compound & system & functional & remark & result \\
\hline
amorphous indium gallium zinc oxide with an atomic ratio of In:Ga:Zn = 3:1:1 & O atom (bonded to 4 In; 2.64 Å from the defect) at interstitial H (charge -1; as H on metal; nearest metals In at 1.7 Å, Ga at 2.4 Å, Ga at 2.9 Å, In at 2.9 Å and In at 3.2 Å) & r2SCAN & such values missed their lab check; a learned potential made the glass; usually not the lowest form at this charge & quadrupole coupling C_Q of ¹⁷O -2.83 MHz; field-gradient asymmetry η 0.70 \\
amorphous In-Ga-Zn oxide (In:Ga:Zn = 1:3:6) & O atom (bonded to 1 In, 1 Ga and 1 Zn; 2.93 Å from the defect) at an O vacancy (charge 0; the missing O was bonded to 2 Ga and 1 Zn; nearest metals Ga at 1.5 Å, Ga at 1.6 Å, Zn at 2.4 Å, Ga at 3.3 Å and Zn at 3.5 Å) & LAK on r²SCAN geometries & such values missed their lab check; a learned potential made the glass & quadrupole coupling C_Q of ¹⁷O 4.44 MHz \\
amorphous indium gallium zinc oxide with an atomic ratio of In:Ga:Zn = 5:1:6 & O atom (bonded to 1 In and 3 Zn; 3.03 Å from the defect) at an O vacancy holding one H (charge -1; as H on metal; the missing O was bonded to 4 Zn; nearest metals Zn at 1.8 Å, Zn at 1.9 Å, Zn at 2.1 Å, Zn at 2.1 Å and Ga at 3.5 Å) & LAK on r²SCAN geometries & such values missed their lab check; a learned potential made the glass; it may ionize in a larger cell; metals trap two of the electrons, and in HSE06 such forms are almost never as stable as charge +1 & quadrupole coupling C_Q of ¹⁷O 1.91 MHz \\
a-GaZnO (Ga:Zn = 2:1) & O atom (bonded to 2 Ga and 2 Zn; to 2 Ga and 1 Zn without the defect; 3.05 Å from the defect) at interstitial H (charge -1; as a hydroxyl; nearest metals Ga at 2.5 Å, Ga at 2.5 Å, Ga at 2.6 Å, Ga at 3.0 Å and Ga at 3.1 Å) & r2SCAN & such values missed their lab check; a learned potential made the glass; metals trap two of the electrons; includes a lasting rearrangement of the glass & quadrupole coupling C_Q of ¹⁷O 3.28 MHz; field-gradient asymmetry η 0.81 \\
a-GaZnO (Ga:Zn = 1:1) & O atom (neighbours Ga at 1.82 Å (which has 4 O), Ga at 1.90 Å (3 O), Zn at 1.96 Å (4 O); 3.5 Å from the defect) at an O vacancy (charge 0; the missing O was bonded to 3 Ga; nearest metals Ga at 1.5 Å, Ga at 1.9 Å, Ga at 2.1 Å, Zn at 3.2 Å and Zn at 3.6 Å) & r2SCAN & such values missed their lab check; a learned potential made the glass; includes a lasting rearrangement of the glass & quadrupole coupling C_Q of ¹⁷O 4.95 MHz; field-gradient asymmetry η 0.63 \\
amorphous In-Zn oxide (In:Zn = 1:2) & O atom (bonded to 2 In and 2 Zn at 1.90 to 2.32 Å), defect-free, quenched sample 7 & r²SCAN with semicore states & such values missed their lab check; a learned potential made the glass & quadrupole coupling C_Q of ¹⁷O -3.47 MHz \\
amorphous In-Ga oxide (In:Ga = 2:1) & O atom (bonded to 1 In and 2 Ga at 1.87 to 2.37 Å), defect-free, quenched sample 5 & LAK on r²SCAN geometries & such values missed their lab check; a learned potential made the glass & quadrupole coupling C_Q of ¹⁷O 5.59 MHz \\
a-InZnO (In:Zn = 2:1) & O atom (bonded to 2 In and 2 Zn; 3.21 Å from the defect) at an O vacancy holding one H (charge -1; as H on metal; the missing O was bonded to 3 In; nearest metals In at 1.9 Å, In at 2.0 Å, In at 2.7 Å, Zn at 3.0 Å and Zn at 3.1 Å) & LAK on r²SCAN geometries & such values missed their lab check; a learned potential made the glass; it may ionize in a larger cell; metals trap two of the electrons, and in HSE06 such forms are almost never as stable as charge +1 & quadrupole coupling C_Q of ¹⁷O -2.81 MHz \\
a-InGaO (In:Ga = 3:1) & O atom (bonded to 2 In and 1 Ga; to 3 In and 1 Ga without the defect; 3.21 Å from the defect) at interstitial H (charge -1; as H on metal; nearest metals In at 1.8 Å, In at 1.9 Å, In at 3.0 Å, In at 3.1 Å and In at 3.1 Å) & HSE06 on r²SCAN geometries & such values missed their lab check; a learned potential made the glass; usually not the lowest form at this charge & quadrupole coupling C_Q of ¹⁷O 3.17 MHz \\
amorphous In-Ga-Zn oxide (In:Ga:Zn = 1:2:1) & O atom (bonded to 2 Ga and 2 Zn; 3.07 Å from the defect) at an O vacancy holding two H (charge +2; as one H on metal and a hydroxyl; the missing O was bonded to 2 Ga and 1 Zn; nearest metals Ga at 1.6 Å, Zn at 2.7 Å, Ga at 2.8 Å, Ga at 2.8 Å and Ga at 3.1 Å) & LAK on r²SCAN geometries & such values missed their lab check; a learned potential made the glass & quadrupole coupling C_Q of ¹⁷O 3.84 MHz \\
amorphous In-Ga-Zn oxide (In:Ga:Zn = 4:1:1) & O atom (bonded to 2 In, 1 Ga and 1 Zn; 2.48 Å from the defect) at interstitial H (charge -1; as H on metal; nearest metals Ga at 1.6 Å, Zn at 1.8 Å, In at 2.5 Å, Zn at 2.7 Å and Ga at 3.1 Å) & r2SCAN & such values missed their lab check; a learned potential made the glass; usually not the lowest form at this charge; includes a lasting rearrangement of the glass & quadrupole coupling C_Q of ¹⁷O 3.19 MHz; field-gradient asymmetry η 0.39 \\
melt-quenched amorphous InGaZnO$_4$ (quench rate 270 K/ps) & O atom (bonded to 1 In and 2 Ga; 3.38 Å from the defect) at an O vacancy with one H 2.1 Å away (charge -1; as H on metal; the missing O was bonded to 1 Ga and 3 Zn; the metals nearest to the vacant site are Ga at 1.7 Å, Zn at 1.8 Å, Zn at 2.0 Å, Zn at 2.6 Å and Zn at 2.7 Å) & r2SCAN & such values missed their lab check; a learned potential made the glass; it may ionize in a larger cell; metals trap two of the electrons, and in HSE06 such forms are almost never as stable as charge +1; includes a lasting rearrangement of the glass & quadrupole coupling C_Q of ¹⁷O 5.20 MHz; field-gradient asymmetry η 0.21 \\
amorphous indium gallium zinc oxide with an atomic ratio of In:Ga:Zn = 3:2:1 & O atom (bonded to 2 Ga and 1 Zn at 1.83 to 1.94 Å), defect-free, quenched sample 5 & r²SCAN with semicore states & such values missed their lab check; a learned potential made the glass & quadrupole coupling C_Q of ¹⁷O 5.75 MHz \\
amorphous indium gallium zinc oxide with an atomic ratio of In:Ga:Zn = 1:4:1 & O atom (bonded to 3 Ga; 2.96 Å from the defect) at an O vacancy with one H 2.5 Å away (charge +1; as H on metal; the missing O was bonded to 3 Ga; the metals nearest to the vacant site are Ga at 1.8 Å, Ga at 2.2 Å, Ga at 2.3 Å, Zn at 2.8 Å and Ga at 3.1 Å) & HSE06 on r²SCAN geometries & such values missed their lab check; a learned potential made the glass & quadrupole coupling C_Q of ¹⁷O 6.48 MHz \\
a-InGaO (In:Ga = 1:5) & O atom (bonded to 3 Ga; 1.62 Å from the defect) at an O vacancy holding two H (charge +2; as one H on metal and a hydroxyl; the missing O was bonded to 1 In and 2 Ga; nearest metals Ga at 1.8 Å, Ga at 1.9 Å, In at 2.5 Å, Ga at 3.2 Å and Ga at 3.6 Å) & HSE06 on r²SCAN geometries & such values missed their lab check; a learned potential made the glass & quadrupole coupling C_Q of ¹⁷O 2.73 MHz \\
amorphous indium gallium zinc oxide with an atomic ratio of In:Ga:Zn = 2:3:1 & O atom (bonded to 3 Ga and 1 Zn at 1.87 to 2.50 Å), defect-free, quenched sample 4 & LAK on r²SCAN geometries & such values missed their lab check; a learned potential made the glass & quadrupole coupling C_Q of ¹⁷O 4.29 MHz \\
a-InZnO (In:Zn = 1:5) & O atom (bonded to 2 In and 2 Zn; 3.24 Å from the defect) at an O vacancy (charge +2; the missing O was bonded to 1 In and 3 Zn; nearest metals Zn at 2.4 Å, Zn at 2.5 Å, Zn at 2.7 Å, Zn at 3.1 Å and In at 3.1 Å) & HSE06 on r²SCAN geometries & such values missed their lab check; a learned potential made the glass; includes a lasting rearrangement of the glass & quadrupole coupling C_Q of ¹⁷O 3.96 MHz \\
amorphous indium gallium zinc oxide with an atomic ratio of In:Ga:Zn = 1:3:2 & O atom (bonded to 1 In, 1 Ga and 1 Zn; 2.98 Å from the defect) at an O vacancy (charge +2; the missing O was bonded to 2 In and 1 Ga; nearest metals In at 2.2 Å, Ga at 2.8 Å, In at 3.0 Å, Zn at 3.2 Å and Ga at 3.3 Å) & LAK on r²SCAN geometries & such values missed their lab check; a learned potential made the glass & quadrupole coupling C_Q of ¹⁷O 5.15 MHz \\
a-GaZnO (Ga:Zn = 5:1) & O atom (bonded to 3 Ga; 3.88 Å from the defect) at interstitial H (charge +1; as a hydroxyl; nearest metals Ga at 2.4 Å, Ga at 2.5 Å, Ga at 2.9 Å, Ga at 3.1 Å and Zn at 3.3 Å) & r2SCAN & such values missed their lab check; a learned potential made the glass; the sign means little, as η is near 1 & quadrupole coupling C_Q of ¹⁷O 4.76 MHz; field-gradient asymmetry η 0.92 \\
a-InGaO (In:Ga = 1:2) & O atom (bonded to 1 In and 2 Ga at 1.84 to 2.09 Å), defect-free, quenched sample 4 & r²SCAN with semicore states & such values missed their lab check; a learned potential made the glass & quadrupole coupling C_Q of ¹⁷O 4.87 MHz \\
amorphous indium gallium zinc oxide with an atomic ratio of In:Ga:Zn = 2:1:1 & O atom (bonded to 4 In; 2.95 Å from the defect) at an O vacancy holding two H (charge +2; as one H on metal and a hydroxyl; the missing O was bonded to 1 In, 2 Ga and 1 Zn; nearest metals Ga at 1.7 Å, Zn at 2.0 Å, In at 2.2 Å, Ga at 2.9 Å and In at 3.8 Å) & r2SCAN & such values missed their lab check; a learned potential made the glass & quadrupole coupling C_Q of ¹⁷O 3.04 MHz; field-gradient asymmetry η 0.84 \\
amorphous indium gallium zinc oxide with an atomic ratio of In:Ga:Zn = 10:1:1 & O atom (bonded to 2 In, 1 Ga and 1 Zn; 3.15 Å from the defect) at interstitial H (charge +1; as a hydroxyl; nearest metals Zn at 2.5 Å, In at 2.8 Å, In at 2.9 Å, In at 2.9 Å and In at 3.0 Å) & HSE06 on r²SCAN geometries & such values missed their lab check; a learned potential made the glass & quadrupole coupling C_Q of ¹⁷O -2.29 MHz \\
a-InGaO (In:Ga = 1:1) & O atom (bonded to 3 In and 1 Ga; to 3 In without the defect; 2.34 Å from the defect) at an O vacancy holding one H (charge +1; as H on metal; the missing O was bonded to 2 In and 1 Ga; nearest metals Ga at 1.7 Å, In at 2.2 Å, In at 2.3 Å, In at 3.6 Å and In at 3.7 Å) & LAK on r²SCAN geometries & such values missed their lab check; a learned potential made the glass & quadrupole coupling C_Q of ¹⁷O 2.38 MHz \\
a-GaZnO (Ga:Zn = 1:5) & O atom (neighbours Ga at 1.84 Å (which has 4 O), Zn at 1.93 Å (4 O), Zn at 2.03 Å (5 O), Zn at 2.04 Å (4 O); 3.05 Å from the defect) at interstitial H (charge -1; as H on metal; nearest metals Zn at 1.7 Å, Zn at 1.8 Å, Zn at 2.9 Å, Zn at 3.0 Å and Ga at 3.1 Å) & r2SCAN & such values missed their lab check; a learned potential made the glass; usually not the lowest form at this charge & quadrupole coupling C_Q of ¹⁷O 2.83 MHz; field-gradient asymmetry η 0.72 \\
a-InZnO (In:Zn = 1:1) & O atom (bonded to 1 In and 2 Zn; 3.44 Å from the defect) at an O vacancy (charge 0; the missing O was bonded to 1 In and 3 Zn; nearest metals In at 1.5 Å, Zn at 1.9 Å, Zn at 2.2 Å, Zn at 2.9 Å and Zn at 3.3 Å) & r2SCAN & such values missed their lab check; a learned potential made the glass & quadrupole coupling C_Q of ¹⁷O 2.56 MHz; field-gradient asymmetry η 0.34 \\
a-InZnO (In:Zn = 1:3) & O atom (bonded to 4 Zn; 3.86 Å from the defect) at an O vacancy holding one H (charge -1; as H on metal; the missing O was bonded to 1 In and 3 Zn; nearest metals Zn at 1.3 Å, In at 2.0 Å, Zn at 2.1 Å, Zn at 2.3 Å and Zn at 3.1 Å) & r2SCAN & such values missed their lab check; a learned potential made the glass; it may ionize in a larger cell; metals trap two of the electrons, and in HSE06 such forms are almost never as stable as charge +1 & quadrupole coupling C_Q of ¹⁷O 2.22 MHz; field-gradient asymmetry η 0.14 \\
amorphous In-Ga-Zn oxide (In:Ga:Zn = 1:1:2) & O atom (bonded to 1 In, 1 Ga and 1 Zn; 3.72 Å from the defect) at interstitial H (charge +1; as a hydroxyl; nearest metals Zn at 2.4 Å, Zn at 2.4 Å, Zn at 2.5 Å, In at 2.7 Å and Zn at 2.8 Å) & LAK on r²SCAN geometries & such values missed their lab check; a learned potential made the glass; includes a lasting rearrangement of the glass & quadrupole coupling C_Q of ¹⁷O 4.42 MHz \\
glassy Ga$_2$O$_3$ & O atom (bonded to 3 Ga; 3.29 Å from the defect) at an O vacancy (charge +2; the missing O was bonded to 3 Ga; nearest metals Ga at 1.7 Å, Ga at 2.1 Å, Ga at 2.8 Å, Ga at 3.1 Å and Ga at 3.6 Å) & HSE06 on r²SCAN geometries & such values missed their lab check; a learned potential made the glass; includes a lasting rearrangement of the glass & quadrupole coupling C_Q of ¹⁷O 6.73 MHz \\